Crystal & Symmetry & Case & Theory & Remark & Result \\
\hline
reaction Rh(MeCp)(chd)* + O* → Rh(chd)* + cyclo[C(CH3)(O)CHCHCHCH]* on Rh(211) & - & chd: 1,3-cyclohexadiene & harmonic transition-state theory on RPBE//rev-vdW-DF2 & an adsorbate's ring lies on the surface, and has nearly left its metal; the barrier may be too low, as DFT didn't follow the whole path; only an estimate, as no saddle converged & 200 °C forward rate constant per site at unit coverages, log10(k/s⁻¹) 0.7; 300 °C forward rate constant per site at unit coverages, log10(k/s⁻¹) 2.9; 400 °C forward rate constant per site at unit coverages, log10(k/s⁻¹) 4.4 \\
the reaction CO2* → CO* + O* on Al-terminated RuAl(100) precovered with 11.2 CO per nm² & - & 1.07 nm² cell & RPBE//rev-vdW-DF2 & an adsorbed state may be short-lived; the layer rearranges into a higher form than its reference, and a lower one may exist & E_a from the adsorbed reactant 2.30 eV \\
gaseous SnEt4 & - & name: tetraethyltin & G0W0@ωB97X-D3(BJ)//ωB97X-D3(BJ) & not checked against measurements & binding energy of occupied level 2, counted from the highest, with levels of like energy grouped 12.3 eV; binding energy of occupied level 3, counted from the highest, with levels of like energy grouped 12.5 eV; binding energy of occupied level 4, counted from the highest, with levels of like energy grouped 12.7 eV; binding energy of occupied level 5, counted from the highest, with levels of like energy grouped 12.8 eV; binding energy of occupied level 6, counted from the highest, with levels of like energy grouped 13.1 eV; binding energy of occupied level 7, counted from the highest, with levels of like energy grouped 14.4 eV \\
the gas-phase insertion NbCl5 + SiHCl → Nb(SiHCl2)Cl4 & - & - & collision theory for hard spheres 5 Å across & not checked against measurements; no saddle was found, and the real rate may be far lower; may be far slower at low pressure & upper limit to log₁₀ k at 100 °C (high-pressure limit, k in cm³ molecule⁻¹ s⁻¹) -9.5; upper limit to log₁₀ k at 200 °C (high-pressure limit, k in cm³ molecule⁻¹ s⁻¹) -9.5; upper limit to log₁₀ k at 300 °C (high-pressure limit, k in cm³ molecule⁻¹ s⁻¹) -9.4; upper limit to log₁₀ k at 400 °C (high-pressure limit, k in cm³ molecule⁻¹ s⁻¹) -9.4 \\
monoclinic Ga₂O₃ & - & Be at the Ga position next to Ge at the Ga position (Be_Ga–Ge_Ga), charge +1, spin 1/2, on the Ga site with 4 O at a mean 1.84 Å and the Ga site with 4 O at a mean 1.84 Å, about C1 symmetry, nucleus: Ga with 6 O at 1.91 to 2.12 Å, 2.12 Å from the atom with the most spin & DFT-HSE06 & the isotropic part lacks core polarization & gallium-69 hyperfine parameter along the principal axis of weakest coupling -42.5 MHz; intermediate-magnitude principal value of the ⁶⁹Ga hyperfine tensor -42.9 MHz; gallium-69 hyperfine parameter along the principal axis of strongest coupling -44.8 MHz \\
F/ZrN(100) with 19.1 F atoms nm⁻² adsorbed on the originally clean surface & - & removal of one surface atom as ZrF4(g), 0.84 nm² cell & rev-vdW-DF2//r2SCAN+rVV10 & not checked against measurements; a rebuilt layer, which a real surface needn't reach; an upper bound; the slab may be too thin & lowest-energy removal cost among the sites examined, any ligands taken off the surface 2.21 eV \\
an O vacancy with added F near the interface of amorphous Al2O3 on amorphous SiO2 & - & 0.5 Å into the amorphous SiO2 from interface 1 & DFT-HSE06 & one site in one model; includes a wider rearrangement of the stack; not checked against measurements & F binding energy at fixed charge state q = +1 (free-atom reference, positive = bound) 7.21 eV; energy released on binding a free F atom, with the Fermi level at mid-gap of amorphous Al₂O₃ 5.94 eV; F binding energy with E_F at the conduction band edge of a-Al₂O₃ (free-atom reference, positive = bound) 5.64 eV \\
cubic ZnS & - & P at the S position (P_S), net spin 1 μB at charge +2 and 0 μB at charge +1 & HISS & one charge is never the lowest (negative U) & generalised configuration coordinate offset ΔQ between the +2 and +1 charge states 4.78 amu^½ Å; ΔR_max between charge states +2 and +1 0.47 Å \\
second intermediate in the aqueous cleavage of the Si-O bond of Si(C(CH3)3)(OH)2-OSiH3 (a cluster model of a low-k film or a silane's monolayer) by HF with H3O⁺ & - & 3 further explicit waters, etchant at 1 mol/L, its parts already together, associative path; at this point: adduct & ωB97M-V/SMD//B3LYP-D4 & - & Si-O Wiberg bond order (bond to the leaving group) 0.33; intrinsic atomic orbital partial charge on the central silicon atom 1.81 e; IAO charge q(O) of the leaving atom -0.83 e; Wiberg bond order (WBO) of the new silicon–fluorine bond 0.54 \\
bulk InP (F-43m) in which 3.12% of the indium sites are occupied by mercury (impurity density 6.1×10²⁰ cm⁻³) & - & periodic array of neutral dopants, at the undoped r2SCAN+rVV10 lattice, no spin-orbit coupling & HSE06 on r2SCAN geometries & this method missed its lab check & absorption-edge blueshift 0.230 eV; m*_h,opt 0.495 m_e; unscreened Drude plasma energy 1.31 eV \\
a shorted capacitor of polar (Pca21) Hf0.5Zr0.5O2 (001) between W(110) electrodes & - & 8 cation planes thick, ordered alloy, bcc W strained to fit the film, abrupt single-domain model, polarization counted from cubic fluorite, with Mg in place of all the outermost cations and 1 O removed for each outermost cation at its top interface, polarized toward the top interface & RPBE on r2SCAN+rVV10 geometries & the same calculation in HSE06 missed its lab check; the film became distorted at an interface & electron Schottky barrier height with polarization pointing away from the interface 1.43 eV; electron injection barrier at the electrode to which the polarization points 2.20 eV; φ_Bp at the interface where P points from the electrode into the film 2.73 eV; depth of the valence-band maximum below the electrode Fermi level (P toward the interface) 1.96 eV \\
hydroxylated monoclinic HfO₂ (1̄11) facet with 2.3 terminal OH and 2.3 μ-OH groups per nm² & - & C atom (in C12H30N4W; bonded to N and 3 C; C-N 1.44 Å, C-C 1.53 to 1.54 Å) of reacted W(NtBu)2(NMe2)2 (turned into C12H31N4OW (with OH from the slab, on Hf and O)), coverage 0.57 per nm² & PBEsol ΔSCF on r2SCAN+rVV10 geometries & not checked against measurements; other products may be lower & core-level C 1s binding-energy shift (relative to C bonded to N and 3 C in gaseous W(NtBu)2(NMe2)2) 0.29 eV \\
Aurivillius-phase SrBi₂Ta₂O₉ & Cmc2₁ & Cr interstitial (Crᵢ) & DFT-HSE06 & a lower state may be missing; less sure for a partly filled d or f shell; the host's gap is unsure; this method missed its lab check & trap level E_t − E_v (+2/+1) 3.13 eV; trap depth E_c − E_t (+2/+1) 0.63 eV \\
amorphous Na2Si2O5 & - & reaction Na-O + H2 → Na-H + H-O of one molecule with one Na-O bond, at one 2.24 Å bond picked as typical, with the attacked Na bonded to 5 O, and the leaving O to 1 Si and 3 Na at angles of 86°, 116° and 120° to the bond & r2SCAN+rVV10 & a learned potential made the glass; other bonds change too; includes a lasting rearrangement of the glass & change in zero-point energy on forming the prereaction complex from the gas-phase molecule and the empty glass 0.09 eV \\
non-crystalline In₂O₃ & - & O atom (bonded to 4 In; 3.87 Å from the defect) at interstitial H (charge +1; as a hydroxyl; nearest metals In at 2.4 Å, In at 2.7 Å, In at 2.7 Å, In at 2.8 Å and In at 2.8 Å) & DFT-r2SCAN & such values missed their lab check; a learned potential made the glass & ¹⁷O quadrupolar coupling constant C_Q 3.26 MHz; electric field gradient asymmetry parameter 0.19 \\
low-density amorphous structure of InGaZnO₄ at 5.53 grams per cubic centimetre & - & In atom (neighbours O at 2.11, 2.14, 2.16, 2.26, 2.27 and 2.35 Å; nearest metal Zn at 3.00 Å; 5.82 Å from the defect) at an O vacancy holding one H (charge 0; as H on metal; the missing O was bonded to 1 Ga and 2 Zn; nearest metals Zn at 1.6 Å, Zn at 1.8 Å, Ga at 2.2 Å, Zn at 3.3 Å and Ga at 3.3 Å) & LAK on r2SCAN geometries & not checked against measurements; a learned potential made the glass; the isotropic part lacks core polarization; this form is never the stable one in HSE06 & isotropic part of the ¹¹⁵In hyperfine tensor 38.7 MHz; ¹¹⁵In hyperfine interaction along the principal axis of weakest coupling 36.8 MHz; ¹¹⁵In hyperfine coupling tensor principal component (intermediate in magnitude) 37.0 MHz; ¹¹⁵In A-tensor principal value (largest by absolute value) 42.3 MHz \\